Task: estimate the DFT (r2SCAN) result for the trigonal Y₃PBi₂(101̄0) surface in P3̄m1 (7.3 Å thick film) (remark: doubtful: it includes the strain energy of another functional's geometry).
Answer: surface energy 1.32 J/m2

Task: estimate the hybrid DFT (HSE06) result for a freestanding sheet of C₃NH₅Br.
Answer: calculated widest gap near the Fermi level 5.001 eV and calculated gap between filled and empty levels 5.001 eV

Task: estimate the DFT (LDA) result for the wolframite-type GaTaO₄(001) surface (5.0 Å thick film).
Answer: calculated smallest direct gap 2.838 eV

Task: estimate the DFT (PBEsol) result for monoclinic Y₃ScGa₂Se₆ in Cm.
Answer: bulk modulus 55 GPa

Q: What does DFT (PBEsol) give for monoclinic SnGe₃Se₂Te₂ in Pm?
A: The lattice constant a is 4.191 Å, the lattice constant b is 4.104 Å and the lattice constant c is 11.84 Å.

Task: estimate the HISS result for a thin (001)-oriented layer of Co₃PtNi₂ (~10 Å thick, outermost Co replaced by Cu) (remark: doubtful: the run may have ended in a false, metastable or unconverged electronic or spin state).
Answer: net magnetic moment 1.01 μB/atom

Q: What does DFT (r2SCAN) give for a neutral vacancy on the O sublattice (site 3 of 7) in monoclinic LiBi₄Nb₃O₁₄ in C2/c (44-atom supercell, referenced to the pure elements) (remark: doubtful: the cell isn't fully relaxed)?
A: The formation energy is 4.59 eV.

Task: estimate the PET-MAD-S 1.6 (machine-learned potential) result for rhombohedral PdPbF₆ in R3̄m.
Answer: volume 13.4 Å³/atom

Q: What does DFT (r2SCAN) give for the cubic Cs₂CeI₆(111) surface in Fm3̄m (20.3 Å thick film)?
A: The calculated smallest direct gap is 0.960 eV.

Task: estimate the DFT (PBEsol) result for the cubic SiN₂(110) surface in Pa3̄ (4.7 Å thick film).
Answer: work function 5.13 eV

Task: estimate the r²SCAN+rVV10 result for a neutral vacancy on the Al sublattice (next to 6 Al, 3 Cu and 3 Ni) in rhombohedral Ni₂CuAl₂ in R3m (35-atom host supercell).
Answer: density of states within about 0.4 eV of the Fermi level 0.563 states/eV per atom

Q: What does PET-OMat-S+D3(BJ) (machine-learned potential) give for monoclinic Hf₅SSe₉ in Cm?
A: The lowest optical phonon at the zone centre (negative if imaginary) is 33.52 cm⁻¹.

Q: What does rev-vdW-DF2 give for tetragonal MgSn₃O₄ in I4mm (remark: doubtful: differences from other cells or methods may come from unequal k-meshes, smearings or other settings)?
A: The hole mass (harmonic mean over directions) is 0.991 m_e.

Q: What does mBEEF give for a neutral Zn vacancy in rock-salt ZnO in Fm-3m (32-atom cell)?
A: The calculated widest gap near the Fermi level is 1.668 eV and the calculated gap between filled and empty levels is 0.000 eV.
As measured, undoped ZnO (phase not stated) has a band gap of 3.4 eV (Zn-excess phosphor).

Task: estimate the TASK result for Pd6ZnBi in P4/mmm.
Answer: density of states within about 0.4 eV of the Fermi level 0.615 states/eV per atom

Task: estimate the PET-OMAD-S (machine-learned potential) result for tetragonal Ta₄MoC₄ in I4/m.
Answer: elastic constant C44 119.4 GPa, Poisson's ratio (Hill average) 0.270, longitudinal speed of sound in a polycrystal 5.872 km/s, transverse speed of sound in a polycrystal 3.297 km/s and elastic Debye temperature 481.4 K

Q: What does DFT (r2SCAN) give for a neutral O interstitial in monoclinic La₆PtSe₅ in C2/m (36-atom host supercell)?
A: The density of states within about 0.4 eV of the Fermi level is 0.570 states/eV per atom.

Task: estimate the WC result for the (010) surface of SrSbO2Cl in P21/m (12.5 Å film) (remark: doubtful: it includes the strain energy of another functional's geometry).
Answer: surface energy 0.55 J/m2

Task: estimate the DFT (PBEsol) result for tetragonal Mg₂Ru₂Sn in P4/mbm.
Answer: volume 18.0 Å³/atom

Task: estimate the HSE12s result for a neutral Si-on-Ti antisite defect (site 3 of 3) in trigonal HfTi₃Si₂C₆ in P3m1 (48-atom host supercell).
Answer: calculated widest gap near the Fermi level 1.689 eV and calculated gap between filled and empty levels 1.689 eV

Task: estimate the PBEsol+D3(BJ) result for the orthorhombic K₂LiInAs₂(110) surface in Cmce (4.9 Å thick film).
Answer: electron affinity 2.26 eV

Task: estimate the DFT (r2SCAN) result for Cr2WMoN4 in P-6m2.
Answer: lowest optical phonon at the zone centre (negative if imaginary) 118.8 cm⁻¹

Task: estimate the hybrid DFT (HSE06) result for the (110) surface of Hf5MnFe4 in P4/mmm (8.8 Å film) (remark: doubtful: it includes the strain energy of another functional's geometry).
Answer: surface energy 1.38 J/m2

Q: What does rVV10 give for a freestanding sheet of monoclinic AsSe₂ in C2/m (1-layer-thick film)?
A: The electron affinity is 4.35 eV.